When Ta3W3N4 (#99) is calculated with LDA, the density of electronic states g(E) within roughly 0.4 eV on either side of the Fermi level is 0.301 states/eV per atom.